First-principles data

ordered Mo0.5W0.5B2 (P-6m2) (superlattice with 2/2 periodicity) was studied in WC, where its density of states within about 0.4 eV of the Fermi level equals 0.265 states/eV per atom.
Within LDA, 2H-Au (remark: doubtful) is found to have a density of states within about 0.4 eV of the Fermi level of 0.305 states/eV per atom.
Within LDA, MoCrAlC (P6_3mc) is found to have a density of states within about 0.4 eV of the Fermi level of 0.736 states/eV per atom.
Within WC, V2CP MAX phase (P6_3/mmc) is found to have a density of states within about 0.4 eV of the Fermi level of 0.493 states/eV per atom.